Simulation summary

Crystal, Space group, Case, Functional, Remark, Result
Mo2N, I41/amd, r2SCAN structure, PBEsol + Boltzmann transport with a constant relaxation time, the same calculation in r2SCAN missed its lab check on Hall coefficients for a constant mean free path; the lattice has imaginary phonons at 295 K in one or more functionals, "ordinary low-field Hall coefficient RH for B ∥ a at 295 K (negative for electrons) -1.21 ×10⁻¹⁰ m³/C; low-field ordinary RH (295 K, H ∥ c) -0.977 ×10⁻¹⁰ m³/C; direction-averaged initial slope dρ_H/dB of the ordinary Hall resistivity at 295 K (negative if electron-like) -1.13 ×10⁻¹⁰ m³/C"
gaseous CrO, -, name: chromium monoxide, ωB97M-V//ωB97X-D3(BJ), a ground state's spin is unsure, Cr 3d character of the excess-electron orbital in the relaxed anion 41 %; O 2p character of the excess-electron orbital in the relaxed anion 40 %; excess-electron MO fraction outside the free atoms' occupied AO shells (optimized anion) 19 %; root-mean-square (RMS) radius of the orbital occupied by the extra electron in the geometry-optimized anion 1.6 Å